r²SCAN gives monoclinic Ta$_{2}$Hf$_{2}$C$_{3}$ (space group C2/m) a ρλ figure of merit along the worst transport axis of 32.0 ×10⁻¹⁶ Ω m².
r²SCAN predicts that Ca12MgAg5 (space group Immm) has a ρλ figure of merit along the worst transport axis of 25.3 ×10⁻¹⁶ Ω m².
r²SCAN gives rhombohedral SnZnIrSr (space group R3m) a ρλ figure of merit along the worst transport axis of 98.2 ×10⁻¹⁶ Ω m².
r²SCAN predicts that hexagonal Al$_{2}$PdZr$_{6}$ (space group P$\bar{6}$2m) has a ρλ figure of merit along the worst transport axis of 22.9 ×10⁻¹⁶ Ω m².
r²SCAN gives tetragonal CuNiHf$_{4}$ (space group P4/mmm) a ρλ figure of merit along the worst transport axis of 30.4 ×10⁻¹⁶ Ω m².
r²SCAN predicts that monoclinic IrBa$_{3}$C$_{4}$ (space group C2/m) has a ρλ figure of merit along the worst transport axis of 48.4 ×10⁻¹⁶ Ω m².
r²SCAN predicts that tetragonal Zn$_{2}$Ru$_{2}$Ge (space group P4/mbm) has a ρλ figure of merit along the worst transport axis of 35.5 ×10⁻¹⁶ Ω m².
r²SCAN gives PdPt4Cu4 (space group I4/mmm) a ρλ figure of merit along the worst transport axis of 10.4 ×10⁻¹⁶ Ω m².
r²SCAN predicts that tetragonal ordered YNbGe$_{0.5}$Si$_{0.5}$ (space group P4mm) has a ρλ figure of merit along the worst transport axis of 46.3 ×10⁻¹⁶ Ω m² and a spin polarisation of the current of 28 %.
r²SCAN+U gives monoclinic Cr$_{2}$AlSrO$_{8}$ (space group Cm) a ρλ figure of merit along the worst transport axis of 371 ×10⁻¹⁶ Ω m² and a spin polarisation of the current of 100 %.
r²SCAN predicts that tetragonal Al$_{7}$AuBa$_{2}$ (space group P$\bar{4}$m2) has a ρλ figure of merit along the worst transport axis of 42.9 ×10⁻¹⁶ Ω m².
r²SCAN+rVV10 predicts that orthorhombic NiSr$_{3}$ (space group Cmcm) has a ρλ figure of merit along the worst transport axis of 66.6 ×10⁻¹⁶ Ω m².
r²SCAN predicts that Sr3Ni3Ga8 (space group Immm) has a ρλ figure of merit along the worst transport axis of 33.5 ×10⁻¹⁶ Ω m².
r²SCAN gives hexagonal Sn$_{2}$InPt$_{2}$ (space group P6$_{3}$/mmc) a ρλ figure of merit along the worst transport axis of 24.6 ×10⁻¹⁶ Ω m².
r²SCAN predicts that monoclinic NiCoZr$_{3}$ (space group C2/m) has a ρλ figure of merit along the worst transport axis of 20.7 ×10⁻¹⁶ Ω m².
r²SCAN predicts that Tb3CuAl3Ge2 (space group P-62m, hexagonal) has a ρλ figure of merit along the worst transport axis of 28.6 ×10⁻¹⁶ Ω m².
r²SCAN gives orthorhombic IrFeV$_{6}$ (space group Amm2) a ρλ figure of merit along the worst transport axis of 15.7 ×10⁻¹⁶ Ω m² and a spin polarisation of the current of -23 %.
r²SCAN gives monoclinic Pd$_{4}$Zr$_{2}$HfP$_{4}$ (space group Pm) a ρλ figure of merit along the worst transport axis of 184 ×10⁻¹⁶ Ω m².
r²SCAN predicts that La5YN4 (space group C2/m) has a ρλ figure of merit along the worst transport axis of 43.6 ×10⁻¹⁶ Ω m² and a spin polarisation of the current of 7 %.
r²SCAN gives tetragonal Zn$_{4}$Zr$_{5}$Sc (space group P4/mmm) a ρλ figure of merit along the worst transport axis of 67.7 ×10⁻¹⁶ Ω m² and a spin polarisation of the current of 17 %.
r²SCAN predicts that monoclinic Al$_{5}$Pt$_{3}$Si (space group C2/c) has a ρλ figure of merit along the worst transport axis of 14.0 ×10⁻¹⁶ Ω m².
r²SCAN predicts that Ba2Pt2Zn (space group Fdd2) has a ρλ figure of merit along the worst transport axis of 45.7 ×10⁻¹⁶ Ω m².
r²SCAN predicts that Y5Ni2Au2 (space group Cmce) has a ρλ figure of merit along the worst transport axis of 43.6 ×10⁻¹⁶ Ω m².
r²SCAN predicts that Y4SiAsSe2 (space group P2/m) has a ρλ figure of merit along the worst transport axis of 28.2 ×10⁻¹⁶ Ω m².